monoclinic HfO2 [P21/c], S on O's site next to interstitial F, in its lowest form at each charge; DFT (r2SCAN) (remark: not checked against measurements); relaxation volume ΔV_rel of the +1 charge state, Fermi energy at the valence band edge 16.3 Å³; relaxation volume in charge state +1 with the Fermi level at the conduction band minimum 17.2 Å³; strain derivative of the defect formation energy, dE_f/dε, for biaxial tension in the (001) plane, q = +1, E_F at the VBM -104 meV/%; rate of change of formation energy with axial tensile strain, stress applied along [100] only, charge +1, electron chemical potential at the valence band maximum -82 meV/%
4H-SiC [P63mc], C on Si's site next to N on C's site, in its lowest form at each charge; DD-r2SCAN (remark: not checked against measurements); relaxation volume ΔV_rel of the +1 charge state, Fermi energy at the valence band edge -8.6 Å³; relaxation volume in charge state +1 with the Fermi level at the conduction band minimum -8.2 Å³; strain derivative of the defect formation energy, dE_f/dε, for biaxial tension in the (001) plane, q = +1, E_F at the VBM 124 meV/%; lowest slope of formation energy vs. tensile strain among defect orientations, uniaxial stress along [100], charge +1, Fermi level at the valence band maximum -3 meV/%; formation energy change per unit tensile strain under [100] uniaxial stress, highest value over orientations, q = +1, E_F at the valence band maximum 154 meV/%
α-Al₂O₃, Cl_O-Zr_Al, in its lowest form at each charge; hybrid DFT (HSE06) (remark: not checked against measurements); relaxation volume ΔV_rel of the +1 charge state, Fermi energy at the valence band edge 22.3 Å³; relaxation volume in charge state +1 with the Fermi level at the conduction band minimum 30.5 Å³
ordered Hf₀.₅Zr₀.₅O₂ [Pc, #7], La_Zr-Y_Zr, an ordered alloy, in its lowest form at each charge; DD-r2SCAN (remark: not checked against measurements); relaxation volume of the defect with charge 0 19.4 Å³; dE_f/dε for biaxial strain in the (001) plane, tension positive, q = 0 -332 meV/%; dE_f/dε (uniaxial stress ∥ [100], tensile ε > 0, q = 0) -10 meV/%
wurtzite GaN [P63mc], Ca on Ga's site next to Fe on Ga's site, in its lowest form at each charge; DD-r2SCAN (remark: not checked against measurements); relaxation volume ΔV_rel of the -1 charge state, Fermi energy at the valence band edge 12.1 Å³; relaxation volume in charge state -1 with the Fermi level at the conduction band minimum 6.1 Å³; strain derivative of the defect formation energy, dE_f/dε, for biaxial tension in the (001) plane, q = -1, E_F at the VBM -264 meV/%; lowest slope of formation energy vs. tensile strain among defect orientations, uniaxial stress along [100], charge -1, Fermi level at the valence band maximum -90 meV/%; formation energy change per unit tensile strain under [100] uniaxial stress, highest value over orientations, q = -1, E_F at the valence band maximum -85 meV/%
wurtzite ZnO [P6₃mc, #186], Os_Zn defect, in its lowest form at each charge; hybrid DFT (HSE06) (remark: the spin is unsure; not checked against measurements); relaxation volume ΔV_rel of the +1 charge state, Fermi energy at the valence band edge 9.0 Å³; relaxation volume in charge state +1 with the Fermi level at the conduction band minimum 11.6 Å³; strain derivative of the defect formation energy, dE_f/dε, for biaxial tension in the (001) plane, q = +1, E_F at the VBM -179 meV/%; lowest slope of formation energy vs. tensile strain among defect orientations, uniaxial stress along [100], charge +1, Fermi level at the valence band maximum -93 meV/%; formation energy change per unit tensile strain under [100] uniaxial stress, highest value over orientations, q = +1, E_F at the valence band maximum -29 meV/%
wurtzite AlN [P63mc], O on N's site next to Sc on Al's site, in its lowest form at each charge; DFT (r2SCAN) (remark: not checked against measurements); relaxation volume ΔV_rel of the -1 charge state, Fermi energy at the valence band edge 12.4 Å³; relaxation volume in charge state -1 with the Fermi level at the conduction band minimum 5.6 Å³; strain derivative of the defect formation energy, dE_f/dε, for biaxial tension in the (001) plane, q = -1, E_F at the VBM -302 meV/%; lowest slope of formation energy vs. tensile strain among defect orientations, uniaxial stress along [100], charge -1, Fermi level at the valence band maximum -116 meV/%; formation energy change per unit tensile strain under [100] uniaxial stress, highest value over orientations, q = -1, E_F at the valence band maximum -104 meV/%
ZB GaAs, Nᵢ defect, in its lowest form at each charge; DD-r2SCAN; relaxation volume of the defect with charge 0 11.2 Å³; minimum dE_f/dε over defect orientations for biaxial tensile strain in the (001) plane, charge state 0 -123 meV/%; max. slope of formation energy vs. (001) biaxial tensile strain across orientational variants of the defect, charge 0 68 meV/%; minimum ∂E_form/∂ε over orientations, uniaxial tension along [110] with lateral relaxation, charge state 0 -61 meV/%; highest slope of formation energy vs. tensile strain among defect orientations, uniaxial stress along [110], charge 0 83 meV/%